Calculated properties

Ag2Mg2In2TeSe5 (P1) / HSE / ΔHf -0.8 eV per atom
In2Se4Sr (I422) / r2SCAN+D4 / ΔHf -1.2 eV per atom
ordered SrSe0.2S0.6Te0.2 (Cm) / PET-MAD-S 1.6 (machine-learned potential) / ΔHf -2.4 eV per atom
HTeY (P-6m2) / MS-PBEl / ΔHf -1.2 eV per atom
Al2CO (I-42d) / GGA-PBEsol / ΔHf -1.3 eV per atom
Au5Cu (P4/mmm) / GGA-PBEsol / ΔHf 0.0 eV per atom
ordered Ga0.4Al0.6P0.4Sb0.6 (R3m) / HSE / ΔHf -0.4 eV per atom
Al3Ge (Pm-3m) / GGA-PBEsol / ΔHf 0.1 eV per atom